EtOH adsorbed on GaAs(100)-(2×2), ending in As dimers with one H each, adsorbed as the whole molecule, 0.78 per square nanometre / r2SCAN+rVV10 (remark: not checked against measurements) / E<sub>ad</sub> (negative values indicate attraction to the surface) -0.47 eV
hafnium disulfide [P-3m1], 1T, tension along [2-1-10], other stresses relaxed / rev-vdW-DF2 / Cauchy stress at 1% tensile strain 1.32 GPa / Cauchy stress at 2.5% tensile strain 3.17 GPa / Cauchy stress at 5% tensile strain 5.95 GPa / Cauchy stress at 7.5% tensile strain 8.39 GPa / Cauchy stress at 10% tensile strain 10.5 GPa / Cauchy stress at 12.5% tensile strain 12.5 GPa
diamond (carbon), Al–C complex (Al<sub>C</sub>–C<sub>i</sub>), charge state -2, Cs symmetry / r2SCAN (remark: the defect has a further local mode, which wasn't calculated) / shortest C–C bond length at the defect 1.322 Å / total spin magnetic moment 1 μB
tetragonal hafnium oxide, Ag replacing Hf (Ag<sub>Hf</sub>) / r2SCAN with HSE06 band edges (remark: less sure for a partly filled d or f shell; the host's gap may be too narrow) / (3-/4-) CTL above the VBM 5.74 eV / (3-/4-) CTL below the CBM 0.63 eV
indium phosphide, Li replacing In (Li<sub>In</sub>), charge -2, Td symmetry, local vibrational mode: the 2nd highest of 3, mostly of atoms other than the defect's Li, in a phonon gap / r2SCAN / kinetic energy fraction of the mode localized on a P neighbor at 2.46 Å from the defect Li 0.20 / fraction of the mode's kinetic energy on a P atom 2.45 Å from the defect's Li atom (largest fraction among 3 such atoms) 0.19 / 2nd highest kinetic energy distribution (KED) fraction among the 3 phosphorus atoms 2.45 Å from the defect's lithium 0.19 / 3rd highest kinetic energy distribution (KED) fraction among the 3 phosphorus atoms 2.45 Å from the defect's lithium 0.18
In on Al's site near the interface of Al2O3 on As-terminated In0.5Ga0.5As(001), 0.2 Å into the amorphous Al2O3 from interface 1, the upper As-terminated (001) face of In0.5Ga0.5As against Al2O3, at a site bonded to 1 As + 4 O / HSE06 (remark: one site in one model) / spin-only total magnetic moment of the supercell, charge state -2 0.00 μB / minimum bond length at the In atom (In–O bond), charge state -2 2.135 Å / IAO charge on the indium atom (q = -2) 0.58 e
wurtzite BeO [P63mc], B on Be's site, net spin 0 μB at charge -3 and 1 μB at charge -4, in a metastable form at charge -3 / HISS (remark: the same atoms are lower as another defect; an unsure charge correction; this method missed its lab check) / (3-/4-) CTL above the VBM 9.09 eV / (3-/4-) CTL below the CBM 1.76 eV
an O vacancy with added H near the interface of orthorhombic Hf0.5Zr0.5O2(100) on amorphous SiO2, 0.6 Å into the amorphous SiO2 from interface 1 / HSE06 (remark: one site in one model; the passivant doesn't stay bonded at the defect) / spin-only total magnetic moment of the supercell, charge state +3 0.00 μB / minimum bond length at the H atom (H–O bond), charge state +3 0.969 Å / IAO charge on the hydrogen atom (q = +3) 0.43 e
a regular Si-O bond near the interface of amorphous Al2O3 on amorphous SiO2, 0.4 Å into the amorphous Al2O3 from interface 1, total charge 0, reaction: among the atoms of Si-O + a free H atom, a step that breaks Al-O, Al-O and Al-O and forms Al-O and O-H / RPBE (remark: one path at one site in one model; not checked against measurements) / E<sub>FS</sub> − E<sub>IS</sub> 0.83 eV
cubic Y2O3 [Ia-3], Ca on Y's site next to Zr on Y's site, charge -1, spin 1/2, on the Y site with 6 O at a mean 2.28 Å and the Y site with 6 O at a mean 2.28 Å, about C1 symmetry, nucleus: O with 1 Zr at 2.15 Å and 3 Y at 2.25 to 2.32 Å, 2.15 Å from the atom with the most spin / DD-PBE0 on HSE06 geometries / isotropic part of the ¹⁷O hyperfine tensor -11.2 MHz / anisotropic part b of the ¹⁷O hyperfine interaction (A∥ = a<sub>iso</sub> + 2b) -4.64 MHz / oxygen-17 quadrupole coupling constant (QCC) -1.37 MHz / spin density integrated over the atom's Voronoi cell 0.079 electrons
bare cubic TaN(100), distorted, F atom (bonded to Ta of the surface) of adsorbed atomic F, coverage 0.65 per nm² / RPBE ΔSCF on r2SCAN+rVV10 geometries (remark: not checked against measurements; the thin slab distorts; the surface is metastable, as it has a lower form; the slab is probably too thin, so it may be 0.4 eV off) / BE(F 1s) + Φ(adsorbate-free surface) − BE(F 1s, F bonded to H in HF gas) -6.83 eV
the second transition state in the aqueous cleavage of the Si-N bond of Si(NHSiH3)(OH)2-NHSiH3 (a cluster model of silicon nitride) by HF2⁻ with NH4⁺, 3 further explicit waters, etchant at 1 mol/L, its parts already together, associative path; at this point: H transfer / ωB97M-V/SMD//B3LYP-D4 / Wiberg bond index (WBI) for the Si-N bond to the departing group 0.60 / intrinsic atomic orbital partial charge on the central silicon atom 1.82 e / IAO atomic charge on the departing N atom -1.08 e
m-phase HfO<sub>2</sub> (P21/c) containing strontium at 6.25% and tungsten at 6.25% of all cations, fully relaxed, single Hf<sub>28</sub>Sr<sub>2</sub>W<sub>2</sub>O<sub>64</sub> SQS / r2SCAN+rVV10 (remark: not checked against measurements) / B<sub>H</sub> 160 GPa / VRH shear modulus 91 GPa
a-In–Ga–Zn–O with cation ratio In:Ga:Zn = 1:1:2, O atom (bonded to 1 In and 2 Ga; 3.48 Å from the defect) at an O vacancy (charge 0; the missing O was bonded to 2 Ga and 1 Zn; nearest metals Zn at 1.5 Å, Ga at 1.8 Å, Ga at 2.1 Å, Zn at 3.1 Å and Zn at 3.3 Å) / r2SCAN (remark: such values missed their lab check; a learned potential made the glass; includes a lasting rearrangement of the glass) / NQCC C_Q for ¹⁷O 5.48 MHz / electric field gradient asymmetry parameter 0.55
molybdenum phosphide [P-6m2], diffusion of interstitial O / RPBE on rescaled r2SCAN geometries (remark: not checked against measurements) / E<sub>m</sub> (3D diffusion, without ZPE) 2.12 eV / ZPE-corrected 3D migration barrier (ZPE from r2SCAN) 2.10 eV
anatase TiO<sub>2</sub>(001) with a terminal hydroxyl coverage of 4.7 OH/nm², reaction O-H* + Zr(NMe2)4 → O-Zr(NMe2)3* + HNMe2 (first ligand exchange), cell cross-section 1.28 nm² parallel to the surface / rev-vdW-DF2//r2SCAN+rVV10 (remark: r2SCAN+rVV10 missed its lab check on barriers; no saddle was found; other bonds change too) / max(E<sub>j</sub> − E<sub>i</sub>) over all states i and later states j of the reaction path, including the desorbed state 0.91 eV